Computed values

- w-AlN, lithium–vacancy complex (Li_{Al}–V_{N}), charge 0, spin 1/2, about Cs symmetry, nucleus: Li with 3 N at 1.94 to 1.96 Å, part of the defect, 3.42 Å from the atom with the most spin: DD-PBE0 on HSE06 geometries isotropic hyperfine constant a(⁷Li) 0.00 MHz, lithium-7 axial hyperfine parameter (A∥ − a_iso)/2 1.53 MHz, e²qQ/h for ⁷Li -0.41 MHz, spin density integrated over the atom's Voronoi cell 0.076 electrons
- wurtzite GaN, lithium–manganese complex (Li_{Ga}–Mn_{Ga}), charge +1, spin 1/2, about Cs symmetry, nucleus: Li with 3 N at 1.93 to 2.11 Å, part of the defect, 3.01 Å from the atom with the most spin: PBEsol on HSE06 geometries (remark: the ground state is unsure; may not be the lowest state of this charge; may be spin-contaminated) isotropic hyperfine constant a(⁷Li) 5.86 MHz, lithium-7 axial hyperfine parameter (A∥ − a_iso)/2 -1.95 MHz, e²qQ/h for ⁷Li 0.30 MHz, spin density integrated over the atom's Voronoi cell -0.014 electrons
- monoclinic HfO2 (P21/c), Y on Hf's site next to interstitial Li, charge -1, spin 1/2, about C1 symmetry, nucleus: Li with 5 O at 1.84 to 2.12 Å and 2 Hf at 2.44 to 2.59 Å, part of the defect, 2.44 Å from the atom with the most spin: r2SCAN on HSE06 geometries (remark: this charge is never the stable one) isotropic hyperfine constant a(⁷Li) -0.96 MHz, lithium-7 axial hyperfine parameter (A∥ − a_iso)/2 0.64 MHz, e²qQ/h for ⁷Li -0.31 MHz, spin density integrated over the atom's Voronoi cell 0.007 electrons
- monoclinic Ga₂O₃, lithium–lithium complex (Li_{Ga}–Li_{Ga}), charge -1, spin 1/2, on the Ga site with 4 O at a mean 1.84 Å and the Ga site with 4 O at a mean 1.84 Å, about C2 symmetry, nucleus: Li with 4 O at 1.87 to 2.10 Å, part of the defect, 1.91 Å from the atom with the most spin, mean of 2 alike: HSE isotropic hyperfine constant a(⁷Li) -2.25 MHz, lithium-7 axial hyperfine parameter (A∥ − a_iso)/2 1.98 MHz, spin density integrated over the atom's Voronoi cell -0.002 electrons, site-projected net spin of p character (PAW sphere) -0.001 electrons